According to HSE, In on Ga's site next to a vacancy of Ga in wurtzite GaN (P63mc) (charge 0, spin 3/2, about Cs symmetry, nucleus: N with 3 Ga at 1.94 Å, with the most spin) has an isotropic ¹⁴N hyperfine coupling a of 11.9 MHz, an axial ¹⁴N hyperfine coupling b (A∥ = a + 2b) of 12.4 MHz, a quadrupole coupling eQVzz/h of ¹⁴N of 3.99 MHz, a field-gradient asymmetry η of 0.01, a net spin on the atom (in its Voronoi cell) of 0.819 electrons and a net s spin on the atom (in its PAW sphere) of 0.023 electrons.
At the HISS level, zinc substituting for titanium (ZnTi) in anatase titanium dioxide (μ_tot(q = -1) = 1 μB, μ_tot(q = -2) = 0 μB) (remark: one charge is never the lowest (negative U); the host also self-traps holes; such values missed their lab check) shows a vertical photoionization energy (hole release from charge -1) of 3.38 eV.